DFT results

Task: estimate the vdW-DF-C09 result for Hf1 S6 Ti1 (Pm) (remark: doubtful: it includes the strain energy of another functional's geometry).
Answer: energy of mixing from HfS3 and TiS3 in the P21/m structure 10.06 meV/atom